r2SCAN run on yttrium nickel silicide Y2Ni3Si5 (Ibam, no. 72) finished: ħω_p (intraband, unscreened) = 3.36 eV, unscreened plasma energy (minimum over polarisation directions) = 2.69 eV, lowest plasmon frequency = 17.84 eV, absorptance averaged over the solar spectrum in the opaque limit = 45 %, VLT (10 nm film) = 25 %, bandwidth of hyperbolic dispersion = 0.00 eV
r2SCAN run on intermetallic Hf4Rh5In (P4/mmm, no. 123) finished: ħω_p (intraband, unscreened) = 4.93 eV, unscreened plasma energy (minimum over polarisation directions) = 1.96 eV, lowest plasmon frequency = 12.40 eV, plasmonic quality factor −ε_1/ε_2 at 633 nm = 0.06, absorptance averaged over the solar spectrum in the opaque limit = 44 %, VLT (10 nm film) = 38 %
r2SCAN run on titanium tin carbide Ti4Sn2C (I4/mmm, no. 139) finished: ħω_p (intraband, unscreened) = 1.96 eV, unscreened plasma energy (minimum over polarisation directions) = 1.42 eV, lowest plasmon frequency = 16.62 eV, absorptance averaged over the solar spectrum in the opaque limit = 50 %, VLT (10 nm film) = 27 %, bandwidth of hyperbolic dispersion = 0.00 eV
r2SCAN run on platinum nickel silicide Pt2NiSi (Fmmm, no. 69) finished: ħω_p (intraband, unscreened) = 2.51 eV, unscreened plasma energy (minimum over polarisation directions) = 2.23 eV, lowest plasmon frequency = 18.62 eV, absorptance averaged over the solar spectrum in the opaque limit = 42 %, VLT (10 nm film) = 18 %, bandwidth of hyperbolic dispersion = 0.00 eV
r2SCAN run on intermetallic YMg14Al (Amm2, no. 38) finished: ħω_p (intraband, unscreened) = 4.25 eV, unscreened plasma energy (minimum over polarisation directions) = 3.29 eV, lowest plasmon frequency = 11.31 eV, plasmonic quality factor −ε_1/ε_2 at 633 nm = 1.7, absorptance averaged over the solar spectrum in the opaque limit = 17 %, VLT (10 nm film) = 23 %
r2SCAN run on calcium ruthenium silicide Ca2RuSi2 (C2/m, no. 12) finished: ħω_p (intraband, unscreened) = 2.81 eV, unscreened plasma energy (minimum over polarisation directions) = 2.16 eV, lowest plasmon frequency = 15.18 eV, absorptance averaged over the solar spectrum in the opaque limit = 53 %, VLT (10 nm film) = 33 %, bandwidth of hyperbolic dispersion = 0.00 eV
r2SCAN run on intermetallic La4Cu2Sn5 (C2/m, no. 12) finished: ħω_p (intraband, unscreened) = 1.94 eV, unscreened plasma energy (minimum over polarisation directions) = 1.09 eV, lowest plasmon frequency = 12.63 eV, absorptance averaged over the solar spectrum in the opaque limit = 46 %, VLT (10 nm film) = 24 %, bandwidth of hyperbolic dispersion = 0.00 eV
r2SCAN run on Ti2IrPdCu2Ga2 (P-4m2, no. 115) finished: ħω_p (intraband, unscreened) = 3.07 eV, lowest plasmon frequency = 15.18 eV, absorptance averaged over the solar spectrum in the opaque limit = 49 %, VLT (10 nm film) = 26 %, bandwidth of hyperbolic dispersion = 0.00 eV, interband ε_2 averaged over 800–2500 nm = 21
r2SCAN run on magnesium cobalt iridium carbide MgCo2IrC (P4/mmm, no. 123) finished: ħω_p (intraband, unscreened) = 3.15 eV, lowest plasmon frequency = 16.63 eV, plasmonic quality factor −ε_1/ε_2 at 633 nm = 0.07, absorptance averaged over the solar spectrum in the opaque limit = 46 %, VLT (10 nm film) = 24 %, bandwidth of hyperbolic dispersion = 0.00 eV
r2SCAN run on intermetallic Mg15Sn (P-6m2, no. 187) finished: ħω_p (intraband, unscreened) = 5.43 eV, lowest plasmon frequency = 11.26 eV, plasmonic quality factor −ε_1/ε_2 at 633 nm = 2.4, absorptance averaged over the solar spectrum in the opaque limit = 12 %, VLT (10 nm film) = 21 %, bandwidth of hyperbolic dispersion = 0.00 eV
r2SCAN run on intermetallic Mg2CuAg5 (Pbam, no. 55) finished: ħω_p (intraband, unscreened) = 8.46 eV, unscreened plasma energy (minimum over polarisation directions) = 8.38 eV, lowest plasmon frequency = 7.66 eV, plasmonic quality factor −ε_1/ε_2 at 633 nm = 8.9, absorptance averaged over the solar spectrum in the opaque limit = 14 %, VLT (10 nm film) = 61 %
r2SCAN run on strontium nickel arsenide SrNi2As2 (P4/nmm, no. 129) finished: ħω_p (intraband, unscreened) = 3.94 eV, unscreened plasma energy (minimum over polarisation directions) = 2.45 eV, lowest plasmon frequency = 15.63 eV, plasmonic quality factor −ε_1/ε_2 at 633 nm = 0.45, absorptance averaged over the solar spectrum in the opaque limit = 43 %, VLT (10 nm film) = 49 %